Computed values

In2SnGeTe6 [P31m]; HSE06+D3(BJ); incompressibility: 34 GPa
KNaSbH [P3m1]; MACE-MPA-0 (machine-learned potential); incompressibility: 18 GPa
ordered TiIn0.5Al1.5 [Cmmm]; PBEsol; incompressibility: 109 GPa
V4C2PS [P-6m2]; SevenNet-l3i5 (machine-learned potential); incompressibility: 173 GPa